{"formula": "BaBiO3", "sg": "Fm-3m", "xc": "DFT-PBEsol", "crystallographic density Dx [g/cm³]": 7.919, "mean nearest-neighbour distance [Å]": 2.350, "lattice parameter a [Å]": 8.713, "minimum Bi–neighbor distance d_min [Å]": 2.164, "observed": "BaBiO3 (orthorhombic): density = 7.88 g/cm³"}
{"formula": "tetragonal ZrWO4", "sg": "I41/amd, #141", "xc": "DFT-PBEsol", "crystallographic density Dx [g/cm³]": 9.143, "mean nearest-neighbour distance [Å]": 2.130, "lattice parameter a [Å]": 4.945, "c lattice constant [Å]": 10.07, "average distance from the Zr site to its 8 nearest neighbors [Å]": 2.193}